Calculated properties

At the PBEsol+D3(BJ) level, C incorporated on the N sublattice (C_{N}) (next to 2 Al and 2 Ga) in GaAl2N3 (Cmc21) (site fraction 1/18) shows a total magnetization of the cell of 1 Bohr magnetons and a highest spin moment of any atom of 0.171 Bohr magnetons.